| crystal | symmetry | method | result |
|---|---|---|---|
| AlInN2 | P4/mmm, No. 123 | PW91 | highest zone-centre vibration of the computed cell 615.5 cm⁻¹ |
| HfGeO4 | Cmmm, No. 65 | SCAN | hole mass (harmonic mean over directions) 1.724 m_e |